Simulation summary

MgPdGa (10-10) surface (space group P-62m, No. 189), 14.9 Å slab by PBEsol → near-Fermi-level density of states (DOS, window half-width ≈ 0.2 eV) 0.363 states/eV per atom
Pt2NiCu3 (001) surface (space group I4_1/amd, No. 141), 16.5 Å slab by optPBE-vdW → near-Fermi-level density of states (DOS, window half-width ≈ 0.2 eV) 1.013 states/eV per atom